Computed values

binary-encounter-Bethe (BEB) theory on G0W0 levels//ωB97X-D3(BJ) run on gaseous LaCp2, name: bis(cyclopentadienyl)lanthanum (remark: not checked against measurements) finished: total electron impact ionisation cross-section at 8 eV = 2.06 Å², total electron impact ionisation cross-section at 10 eV = 4.31 Å², total electron impact ionisation cross-section at 12 eV = 6.53 Å², total electron impact ionisation cross-section at 15 eV = 10.7 Å², total electron impact ionisation cross-section at 20 eV = 17.1 Å², total electron impact ionisation cross-section at 30 eV = 25.9 Å²
binary-encounter-Bethe (BEB) theory on G0W0 levels//ωB97X-D3(BJ) run on gaseous Ga(NMe2)2, name: bis(dimethylamido)gallium (remark: not checked against measurements) finished: total electron impact ionisation cross-section at 8 eV = 0.0739 Å², total electron impact ionisation cross-section at 10 eV = 0.882 Å², total electron impact ionisation cross-section at 12 eV = 1.85 Å², total electron impact ionisation cross-section at 15 eV = 3.81 Å², total electron impact ionisation cross-section at 20 eV = 8.31 Å², total electron impact ionisation cross-section at 30 eV = 14.7 Å²
binary-encounter-Bethe (BEB) theory on G0W0 levels//ωB97X-D3(BJ) run on gaseous Ir(CO)(PMe3), name: carbonyl(trimethylphosphine)iridium (remark: not checked against measurements) finished: total electron impact ionisation cross-section at 8 eV = 0.279 Å², total electron impact ionisation cross-section at 10 eV = 1.82 Å², total electron impact ionisation cross-section at 12 eV = 3.54 Å², total electron impact ionisation cross-section at 15 eV = 6.23 Å², total electron impact ionisation cross-section at 20 eV = 11.7 Å², total electron impact ionisation cross-section at 30 eV = 19.0 Å²
binary-encounter-Bethe (BEB) theory on G0W0 levels//ωB97X-D3(BJ) run on gaseous Ni(MeCp)(allyl), name: (allyl)(methylcyclopentadienyl)nickel (remark: not checked against measurements) finished: total electron impact ionisation cross-section at 8 eV = 0.144 Å², total electron impact ionisation cross-section at 10 eV = 1.05 Å², total electron impact ionisation cross-section at 12 eV = 2.26 Å², total electron impact ionisation cross-section at 15 eV = 4.96 Å², total electron impact ionisation cross-section at 20 eV = 10.5 Å², total electron impact ionisation cross-section at 30 eV = 18.7 Å²